Computed values

Task: estimate the SevenNet-0 (machine-learned potential) result for tungsten digermanide (WGe2) (I4/mmm, #139).
Answer: modulus of rigidity (Hill average) 45.20 GPa, VRH-averaged elastic modulus E 124.3 GPa, elastic constant C11 199.5 GPa, elastic constant C12 147.9 GPa, elastic constant C13 127.2 GPa and elastic constant C33 303.3 GPa

Task: estimate the PET-OMat-S (machine-learned potential) result for SrEuTl4 (P-6m2, #187) (superlattice period 1 + 1).
Answer: modulus of rigidity (Hill average) 14.72 GPa, VRH-averaged elastic modulus E 37.48 GPa, ω_max(Γ) of the simulation cell 102.1 cm^-1, polycrystalline Poisson's ratio ν (Hill average) 0.274, polycrystalline longitudinal sound velocity 2.273 km s⁻¹ and polycrystalline transverse sound velocity 1.269 km s⁻¹

Task: estimate the SevenNet-0 (machine-learned potential) result for Hg2Zn2SeSTe2 (P3m1, #156) (superlattice period 1 + 1).
Answer: modulus of rigidity (Hill average) 12.82 GPa, VRH-averaged elastic modulus E 35.00 GPa, elastic constant C11 60.03 GPa, elastic constant C12 36.59 GPa, elastic constant C13 31.47 GPa and elastic constant C33 70.90 GPa

Task: estimate the PET-OMat-S (machine-learned potential) result for Ti2Ni2SiGe (R3m, #160) (superlattice period 1 + 1).
Answer: modulus of rigidity (Hill average) 86.46 GPa, VRH-averaged elastic modulus E 217.5 GPa, polycrystalline Poisson's ratio ν (Hill average) 0.258, polycrystalline longitudinal sound velocity 6.717 km s⁻¹, polycrystalline transverse sound velocity 3.837 km s⁻¹ and elastic Debye temperature θD 517.1 K

Q: What does PET-MAD-S 1.6 (machine-learned potential) give for Mg2Zn2S2SeTe (Pm, #6) (superlattice period 1 + 1)?
A: The modulus of rigidity (Hill average) is 22.76 GPa, the VRH-averaged elastic modulus E is 59.96 GPa, the ω_max(Γ) of the simulation cell is 360.9 cm^-1, the polycrystalline Poisson's ratio ν (Hill average) is 0.317, the polycrystalline longitudinal sound velocity is 4.691 km s⁻¹ and the polycrystalline transverse sound velocity is 2.429 km s⁻¹.

Task: estimate the PET-OMat-S (machine-learned potential) result for Ti2FeNiSn2 (P-4m2) (1 + 1 superlattice).
Answer: modulus of rigidity (Hill average) 38.27 GPa, VRH-averaged elastic modulus E 103.1 GPa, polycrystalline Poisson's ratio ν (Hill average) 0.347, polycrystalline longitudinal sound velocity 4.849 km s⁻¹, polycrystalline transverse sound velocity 2.345 km s⁻¹ and elastic Debye temperature θD 300.5 K

Task: estimate the SevenNet-0 (machine-learned potential) result for FeCoPt3PdNi2 (Pmm2, #25) (superlattice period 1 + 1).
Answer: modulus of rigidity (Hill average) 56.80 GPa, VRH-averaged elastic modulus E 155.2 GPa and ω_max(Γ) of the simulation cell 207.6 cm^-1

Task: estimate the MACE-MPA-0 (machine-learned potential) result for TaNb3C2N2 (Pmm2, #25) (superlattice period 1 + 1).
Answer: modulus of rigidity (Hill average) 153.1 GPa, VRH-averaged elastic modulus E 397.7 GPa and ω_max(Γ) of the simulation cell 683.1 cm^-1